Calculated properties

formula, symmetry, case, lab value, method, remark, result
PbTi2SiO6, P4mm, -, -, MACE-MPA-0 (machine-learned potential), -, formation energy -2.42 eV per atom
ordered W0.5Mo0.5Se0.25Te1.75, Pm, +1% isotropic strain within the (001) plane, -, PBE+D3(BJ), -, calculated band gap 0.00 eV
carbon, Fd-3m, "(001) in-plane biaxial strain of +3%, no out-of-plane cell relaxation", "unstrained C (diamond, Fd-3m): band gap 5.48 eV (298 K)", GW (G0W0@PBE), -, calculated band gap 4.59 eV
CrMoC, P3m1, -, -, MS2, -, density of states within about 0.2 eV of the Fermi level 0.631 states/eV per atom; mean Fermi velocity 4.337 10⁵ m/s
SnGe, F-43m, -1.5% biaxial strain in the (001) plane, -, PBEsol, -, density 5.666 g/cm³; mean distance to the nearest neighbour 2.631 Å; shortest distance from Sn to its first shell of neighbours 2.631 Å; longest distance from Sn to its first shell of neighbours 2.631 Å; strain normal to the (001) plane 1.399 %
Sn4ZrSe10, P-3m1, -, -, PBE+D3(BJ), doubtful, lattice constant c 30.08 Å
TiGeSi2N4O2, P1, -1.2% uniaxial deformation along [010], -, LDA, -, calculated smallest direct gap 2.667 eV
In2Al4N5P, P3m1, +1% isotropic strain within the (0001) plane, -, PBE, -, density of states within about 0.4 eV of the Fermi level 0.040 states/eV per atom
Sc2V2IrCu, P4/mmm, -, -, PBE, doubtful: it includes the strain energy of another functional's geometry, formation energy -0.15 eV per atom
LaZrBr2, -, sheet, -, PBE, -, density of states within about 0.2 eV of the Fermi level 1.163 states/eV per atom
TaZrN2, P-6m2, -, -, PBE, -, density 10.73 g/cm³; mean distance to the nearest neighbour 2.254 Å; lattice constant a 3.032 Å; lattice constant c 5.839 Å; mean distance from the Zr site to its 6 nearest neighbours 2.331 Å
BaSr2Ti3O9, P-3m1, -, -, r²SCAN, -, formation energy -3.46 eV per atom